Calculated properties

At the r2SCAN level, the (11-20) surface of AlSnAsO6 in P312 shows a surface energy of 1.58 J/m².

According to r2SCAN, the (110) surface of Hf2V2WO12 in Pbcn (remark: perhaps lowered by a distortion) has a surface energy of 0.84 J/m².

At the r2SCAN level, the (111) surface of AgCuSiTe3 in Cc (remark: may be polar) shows a surface energy of 0.34 J/m².

At the r2SCAN+rVV10 level, the KLi<sub>2</sub>Al<sub>3</sub>AsP<sub>3</sub> (103) surface in Imm2, no. 44 (remark: may be polar) shows a surface energy of 0.79 J/m².

At the r2SCAN level, the BaSrGaTaO<sub>6</sub> (111) surface in F-43m, no. 216 shows a surface energy of 1.47 J/m².

According to r2SCAN, the (112) surface of Li8CuAg2AuSb4 in I-42m has a surface energy of 0.49 J/m².

At the r2SCAN level, the SrAg<sub>4</sub>Au (0001) surface in P-6m2, no. 187 shows a surface energy of 0.86 J/m².

At the r2SCAN+rVV10 level, the (001) surface of YRu2Si2 in I4/mmm (another cut) shows a surface energy of 1.93 J/m².

At the r2SCAN level, the cubic Laves phase HfCo<sub>2</sub> (311) surface shows a surface energy of 2.53 J/m².

At the r2SCAN+rVV10 level, the CsCu<sub>2</sub>Br<sub>3</sub> (221) surface in Cmcm, no. 63 shows a surface energy of 0.22 J/m².

According to r2SCAN, the SmAcBe<sub>2</sub>O<sub>5</sub> (11-2) surface in C2, no. 5 (remark: may be polar) has a surface energy of 1.25 J/m².

According to r2SCAN, the BiSc<sub>4</sub>Si<sub>2</sub>O<sub>4</sub> (001) surface in I4/mmm, no. 139 has a surface energy of 0.87 J/m².

According to r2SCAN+rVV10, the (130) surface of WOCl4 in I4 has a surface energy of 0.14 J/m².

According to r2SCAN, the (01-18) surface of LaThSc2Sb4 in R-3m has a surface energy of 0.58 J/m².

According to r2SCAN, the Th<sub>3</sub>PoO<sub>8</sub> (111) surface in Cm, no. 8 has a surface energy of 0.89 J/m².

At the r2SCAN+rVV10 level, the Bi<sub>4</sub>As<sub>3</sub>Te (10-2) surface in Pm, no. 6 shows a surface energy of 0.41 J/m².

According to r2SCAN+U, the Ni<sub>2</sub>Cr<sub>2</sub>Ge<sub>2</sub>O<sub>9</sub> (0001) surface in P-3c1, no. 165 (remark: may be polar) has a surface energy of 1.48 J/m².

According to r2SCAN, the (100) surface of LiCaSb in Pnma has a surface energy of 0.77 J/m².

At the r2SCAN level, the alpha-germanium(IV) nitride (0001) surface shows a surface energy of 2.11 J/m².

At the r2SCAN level, the ordered In<sub>0.5</sub>Ga<sub>0.5</sub>N (102) surface in I-42d, no. 122 shows a surface energy of 1.72 J/m².

At the r2SCAN level, the CuTi<sub>3</sub>S<sub>6</sub> (0001) surface in R-3, no. 148 (alt. termination) shows a surface energy of 0.35 J/m².

According to r2SCAN, the lanthanum cobalt oxide (01-18) surface in R-3c, no. 167 (ISPIN = 1) has a surface energy of 1.79 J/m².

According to r2SCAN+rVV10, the Tl<sub>3</sub>AsTe<sub>3</sub> (221) surface in P2<sub>1</sub>3, no. 198 has a surface energy of 0.35 J/m².

At the r2SCAN+rVV10 level, the tetraphosphorus hexasulfide (10-1) surface in P2<sub>1</sub>/c, no. 14 shows a surface energy of 0.18 J/m².